Calculated properties

According to r2SCAN+rVV10, lithium tetrafluoroantimonate(III) (P2₁/c, #14) has a formation energy of -2.73 eV/atom.

According to r²SCAN, InPt₇Si₂ (I4/mmm, #139) has a mass per unit volume of 16.21 g/cc, a ΔE vs. competing phases of -10 meV/atom, a cohesion energy of 5.81 eV/atom and a D(EF) of 0.28 per eV per atom.